TmPtP [P-6m2] by r²SCAN -> E_form -1.36 eV per atom
Cu5NiSe8 [F-43m] by PET-OMat-S (machine-learned potential) -> E_form -0.07 eV per atom
Pb6Te3SeS2 [Pmmm] by HSE06 -> E_form -0.49 eV per atom
Nb4BC7 [P-6m2] by PET-OMAD-S (machine-learned potential) (remark: doubtful: it relaxed to a cell whose proportions differ from the given one's by over 8%) -> E_form 0.39 eV per atom
Ca2YAgSe4 [P2/m] by r²SCAN -> E_form -1.83 eV per atom
SrHgPb [P63mc] by rev-vdW-DF2 (remark: doubtful: it includes the strain energy of another functional's geometry) -> E_form -0.47 eV per atom
Pd8Zn2As [Immm] by PET-OMat-S (machine-learned potential) -> E_form -0.35 eV per atom
ZrTiNbN3 [I4mm] by PET-OMat-S (machine-learned potential) -> E_form -1.49 eV per atom
Ti2N2O [Cmc21] by HSE06 -> E_form -1.97 eV per atom
Y2Fe3Al [P63/mmc] by PBEsol -> E_form -0.18 eV per atom
ZrTiNb2N4 [P3m1] by r²SCAN+D3(BJ)-ATM -> E_form -1.61 eV per atom
Ca4ZnO5 [I4] by PBEsol -> E_form -2.67 eV per atom